First-principles data

r2SCAN+rVV10 gives a (101)-oriented tetragonal Pd<sub>4</sub>NiIn<sub>5</sub> surface (P4/mmm, #123) (12.6 Å thin film) a workfunction of 4.49 eV.